Simulation summary

1. MnBi2Se4 (I41/amd), neutral Se vacancy (V_Se), 28-atom cell: DFT-r2SCAN net spin magnetization integrated over the cell 0.000 Bohr magnetons, maximum spin magnetic moment on a single atom 4.331 Bohr magnetons